Calculated properties

Compound; System; Functional; Remark; Highest harmonic wavenumber of H [cm-1]; Bader charge of H [e]
an O vacancy holding one H in amorphous InGaZnO4 of low density (5.24 g/cm³); charge -1, with H bonded to Ga at 1.59 Å, Zn at 1.81 Å, and 2.75 Å from the nearest O; r2SCAN; "a learned potential made the glass; this method's wavenumbers just missed their lab check"; 1799; -0.43